First-principles data

Q: What does r²SCAN give for Bi2Au3Na2Cs [#166]?
A: The V/N is 30.8 Å³ per atom.

Q: What does r2SCAN+rVV10 give for CdNbAu2 [P4/mmm]?
A: The DOS within ~0.2 eV of EF is 0.592 states/eV per atom and the mean magnitude of the group velocity on the Fermi surface is 6.233 10⁵ m/s.

Task: estimate the TASK result for Zn3Cd3S4Se2 [#156].
Answer: direction-averaged hole mass mh (harmonic mean) 0.503 mₑ

Task: estimate the GGA-PBEsol result for AuK5As2 [#166].
Answer: single-crystal elastic constant C33 50.72 GPa, single-crystal elastic constant C44 4.01 GPa, ν (Hill average) 0.321, speed of sound (longitudinal, polycrystalline) 2.929 km/s, polycrystalline transverse sound velocity 1.504 km/s and Debye temperature ΘD from the average sound velocity 159.2 K

Task: estimate the HSE result for ZnMn3S2Te2 [#6] (+1.2% shear deformation between [001] and [010]).
Answer: mean distance to the closest neighbouring atom 2.481 angstrom, shortest Te nearest-neighbour distance 2.617 angstrom and longest Te–neighbour distance in the first coordination sphere 2.777 angstrom

Task: estimate the r²SCAN result for ScCsS2 [#194] (at a pressure of 3 GPa).
Answer: cell parameter a 3.805 angstrom, unit-cell parameter c 15.66 angstrom, ρ_calc 4.092 g/cc, mean distance to the closest neighbouring atom 2.785 angstrom, shortest S nearest-neighbour distance 2.597 angstrom and longest S–neighbour distance in the first coordination sphere 2.597 angstrom

Task: estimate the r²SCAN result for Cd4MgTe3S2 [#8].
Answer: V/N 30.6 Å³ per atom

Q: What does GGA-PBEsol give for VLiNaKS4 [#82]?
A: The Debye temperature ΘD from the average sound velocity is 234.7 K.

Task: estimate the PET-OMat-S (machine-learned potential) result for Sn3Ge5 [Amm2].
Answer: lowest zone-centre optic mode frequency (negative when imaginary) 39.35 cm-1

Experiment gives unstrained MnNiO3 (R-3) an ordered moment of 2.2 μB (for Mn, neutron diffraction).
Task: estimate the r²SCAN result for ilmenite-type MnNiO3 [R-3] (-2% biaxial strain in the (0001) plane).
Answer: max. atomic spin moment ms 2.503 μ_B, strain energy 9.803 meV/atom and avg. in-plane stress (+ = tension) -8.585 GPa

Task: estimate the GGA-PBEsol result for Ga5InP3As3 [#156].
Answer: V/N 22.2 Å³ per atom

Q: What does r²SCAN give for Al2GaCuSc3Ge2 [#38]?
A: The formation energy is -0.68 eV atom⁻¹.